Calculated properties

1. scandium sesquisulfide (Fddd), molybdenum replacing scandium (MoSc) (site 1 of 2), 1 in every 16 substituted: GGA-PBEsol substitution energy 4.02 eV
2. CoIr₃Ru₃ (R3m): PET-OMat-S (machine-learned potential) Hill shear modulus 183.9 GPa, Young's modulus (Voigt–Reuss–Hill average) 454.1 GPa, c11 576.9 GPa, c12 167.4 GPa, c13 125.8 GPa, c33 577.3 GPa
3. PtGeSb(010) surface (P2₁/c), thickness t = 9.7 Å: r²SCAN average distance from each atom to its closest neighbor 2.512 Å, film thickness t from the outermost nuclear positions 8.402 Å, minimum nearest-neighbour distance 2.401 Å
4. Cd2TeSe (P-4m2): bond-order (force field) maximum zone-centre vibrational frequency of the computational cell 218.4 1/cm, alloy formation enthalpy from the F4̄3m parent compounds CdSe and CdTe 8.488 meV atom⁻¹
5. yttrium scandate(101̄1) surface (R3̄), thickness t = 18.2 Å: HSE03+SOC calculated lowest direct bandgap 4.203 eV
6. Au₈Pd₂Y, (100)-oriented film, thickness t ≈ 7 Å (ordered-cell indices), Ag substitution at the outermost Au sites: HSE (remark: doubtful) work function Φ 4.52 eV
7. copper(I) dicyanamide (Cmcm), selenium replacing nitrogen (SeN) (next to 1 C), 1 in every 24 substituted: rVV10 total magnetization of the cell 1 μB, largest local spin magnetic moment μ_spin 0.205 μB
8. ZnCd₃Mg₂S₆ (P3m1), indium replacing cadmium (InCd) (site 1 of 3), 1 in every 12 substituted: HSE (remark: doubtful: it includes the strain energy of another functional's geometry) substitution energy 1.44 eV
9. ZrY₂As₃(001) surface (I4/mmm), thickness t = 16.8 Å: LDA average DOS within approximately ±0.2 eV of the Fermi level 0.358 states/eV per atom
10. FeSrB (P4/nmm): PET-OMat-S (machine-learned potential) volume 20.5 A^3/atom
11. Co₂ZrBSi (I4mm), carbon replacing boron (CB), 1 in every 5 substituted: r²SCAN substitution energy 1.33 eV
12. PdTa(100) surface (P4/nmm), thickness t = 9.8 Å: rVV10 average DOS within approximately ±0.2 eV of the Fermi level 0.974 states/eV per atom
13. InGa3Al2As6 (C2): HSE minimum nearest-neighbour distance 2.459 Å
14. Ba2ZnO3 (C2/c): r2SCAN+rVV10 ΔEf -2.52 eV per atom
15. Al₂In₂ScN₅ (Imm2), cadmium replacing aluminum (CdAl), 1 in every 10 substituted: PET-OMat-S (machine-learned potential) substitution energy 4.38 eV
16. HgCd₂SSe₂(112̄0) surface (P3m1), thickness t = 8.5 Å: LDA calculated lowest direct bandgap 1.096 eV
17. Te₂Se (P6₃mc), 2D slab, 2 monolayers: SevenNet-l3i5+D3(BJ) (machine-learned potential) cleavage energy Ecl 0.54 J m-2
18. Zn₄Cd₄SeO₇ (Cm), closely spaced impurity pair: r²SCAN binding energy Eb of the defect pair (negative for attraction) -0.837 eV
19. TiZr₂Si₂ (P4/mbm), vanadium replacing titanium, 1 in every 6 substituted: r²SCAN substitution energy 0.50 eV
20. Sr2PbO4-type cadmium orthostannate, copper replacing tin (CuSn), 1 in every 4 substituted: r²SCAN a 5.577 Å, lattice parameter b 9.806 Å, c-axis lattice parameter 3.171 Å, ⟨dNN⟩ (dopant site, 6-fold coordination) 1.983 Å, ΔV_atom/V_atom -2.358 %
21. Cs3RbGe2Cl6Br2 (Amm2): LDA (remark: doubtful: it includes the strain energy of another functional's geometry) alloy formation enthalpy from the I4mm parent compounds Cs₂GeCl₃Br and Rb₂GeCl₃Br 2.266 meV atom⁻¹
22. CoLa₂Ba (P3̄m1): MACE-MPA-0 (machine-learned potential) ΔEf -0.07 eV per atom
23. GaHf₅Sb₃ (P6₃/mcm), lead replacing antimony (PbSb), 1 in every 12 substituted: r²SCAN substitution energy 0.84 eV
24. As2Se3 (Pnma): HSE06+D3 calculated energy gap 1.30 eV [observed: As2Se3 (amorphous): optical gap 1.76 eV (298 K, Tauc gap)]